Simulation summary

Formula	Symmetry	System	Functional	Remark	Electronic DOS in a window of about ±0.2 eV centered on the Fermi energy [states/eV per atom]	Spin polarization near the Fermi level [%]
Cu2InRbO4	Amm2, no. 38	lattice fixed to that of KInCu2O4	DFT (PBEsol)	doubtful	0.327	-21.35